First-principles data

Within RPBE, a (100)-oriented surface of Zr3Ga2 in P4/mbm, no. 127 (10.9 Å thick) (remark: doubtful: it includes the strain energy of another functional's geometry) is found to have a surface formation energy of 1.82 J m-2. A (100)-oriented surface of Mo3B2 in P4/mbm, no. 127 (12.1 Å thick) was studied in r2SCAN (remark: doubtful: it includes the strain energy of another functional's geometry), where its surface formation energy equals 3.22 J m-2. The (010) surface of Pt2Mo-type VNi2 in Immm (8.9 Å film) was studied in PBE, where its surface formation energy equals 2.87 J m-2. A (11-20)-oriented surface of B3As2Sb in P3m1, no. 156 (7.0 Å thick) was studied in PET-OMAD-S+D3(BJ) (machine-learned potential), where its surface formation energy equals 1.77 J m-2. A (010)-oriented surface of orthorhombic KCNS (13.1 Å thick) was studied in MACE-MPA-0 (machine-learned potential), where its surface formation energy equals 0.20 J m-2. A (101)-oriented surface of RhPt in P4/mmm, no. 123 (6.8 Å thick) was studied in PBE, where its surface formation energy equals 1.80 J m-2. The (10-10) surface of wurtzite GaSb in P63mc (7.5 Å film) was studied in LDA (remark: doubtful: it includes the strain energy of another functional's geometry), where its surface formation energy equals 0.54 J m-2. Within rev-vdW-DF2, a (10-10)-oriented surface of Sc2GaN3 in P-3m1, no. 164 (10.8 Å thick) (remark: doubtful: it includes the strain energy of another functional's geometry) is found to have a surface formation energy of 3.00 J m-2.